DFT results

We ran PET-OMat-S (machine-learned potential) on Ge2STe [Pm] (-1.6% biaxial strain in the (100) plane) and found that its average volume per atom is 26.1 A^3/atom.